Calculated properties

Q: What does DD-r²SCAN give for a complex of a substitutional C atom and a vacancy in diamond cubic Si (most favourable atomic arrangement for each defect charge)?
A: The Ω_rel for q = -1 with E_F at the valence-band maximum is -31.5 Å3, the defect relaxation volume in charge state -1 at E_F = E_CBM is -28.8 Å3, the (dE_f/dε_∥)_min over orientations, (001) biaxial strain, tension positive, q = -1, E_F = E_VBM is 196 meV/%, the biaxial strain coefficient of the defect formation energy ((001) plane, tensile positive), highest value over all orientations, charge state -1, Fermi energy at the valence-band edge is 348 meV/%, the lowest slope of formation energy vs. tensile strain among defect orientations, uniaxial stress along [110], charge -1, Fermi level at the valence band maximum is 24 meV/% and the upper limit over orientations of the formation energy vs. tensile strain slope, uniaxial stress along [110], charge -1, Fermi energy at the valence band edge is 301 meV/%.